CsCuF4 (I4/mcm)
functional: hybrid DFT (HSE06)
computed electronic band gap: 4.16 eV

Ba1 O5 Sr4 (I4/mmm)
functional: r2SCAN+rVV10
E_f: -2.97 eV per atom

BaSb2O4 (C2221)
functional: a learned potential, harmonic, on a structure that the potential relaxed and DFT didn't
lowest zone-center optical phonon frequency (MLIP, imaginary shown as negative): 30 cm⁻¹
ML-potential frequency of the top Gamma-point phonon excluding the LO shift: 658 cm⁻¹
lowest cell-doubling zone-boundary phonon frequency (MLIP, imaginary modes shown as negative): 17 cm⁻¹
largest imaginary phonon frequency from a machine-learning potential (given as negative, 0 if none): 0 cm⁻¹
highest phonon wavenumber calculated with a machine-learning force field: 679 cm⁻¹
first moment of the normalised phonon DOS from a machine-learned potential: 286 cm⁻¹

Br1 I1 Ni1 (I4/m)
functional: r2SCAN+rVV10
E_f: -0.46 eV per atom